Computed values

N12 run on NbAsP (C2/m), sheared by +1.2% between the [001] and [010] axes finished: energy relative to the unstrained cell = 0.852 meV/atom, shear stress = 1.443 GPa
DFT (PBEsol) run on barium calcium tungstate (C2/m), +2% axial strain along [001] at fixed cross-section finished: energy relative to the unstrained cell = 3.753 meV/atom, uniaxial stress, positive in tension = 4.042 GPa
r2SCAN meta-GGA run on Ge2N2O (Cmc21), +1.6% biaxial strain in the (001) plane, other dimensions held finished: energy relative to the unstrained cell = 4.914 meV/atom, mean in-plane stress, positive in tension = 3.583 GPa
optB88-vdW run on ceria (CeO2) (Fm-3m), -1.6% biaxial strain in the (001) plane finished: energy relative to the unstrained cell = 7.318 meV/atom, mean in-plane stress, positive in tension = -5.428 GPa